First-principles data

crystal  system  theory  remark  mean Born dynamical charge of oxygen in the a direction [e]  bb component of the Born effective charge tensor averaged over O sites [e]  average Born effective charge of O along the c axis [e]
RP-phase Ca₂TiO₄  stress-free, space group Pbca, the ideal Ruddlesden-Popper cell's axes a ≤ b  PBEsol on r2SCAN+rVV10 geometries  not checked against measurements  -2.87  -2.87  -2.64
rutile TiO2 with 1 Si for Ti in 8 formula units  (101) film clamped to the lattice of RuO2, space group P-1, the ideal rutile cell's axes  PBEsol on r2SCAN+rVV10 geometries  not checked against measurements  -2.95  -2.84  -3.49
perovskite CaHfO3  (001) film at 0% biaxial strain, space group Pnma, pseudocubic axes a ≤ b  PBEsol on r2SCAN+rVV10 geometries  not checked against measurements; functionals give different space groups  -2.69  -2.64  -2.69
anatase TiO₂/HfO₂ (001) superlattice  1 and 1 cation planes in turn, stress-free, space group C2, the ideal anatase cell's axes a ≤ b  PBEsol on r2SCAN+rVV10 geometries  not checked against measurements  -2.83  -2.83  -2.61
rs-MgO (16-f.u. supercell, 2 Mg replaced with Be)  one quasi-random cell, (111) film clamped to the lattice of TiN, space group P1, pseudocubic axes a ≤ b ≤ c  PBEsol on r2SCAN+rVV10 geometries  not checked against measurements  -1.96  -1.96  -1.97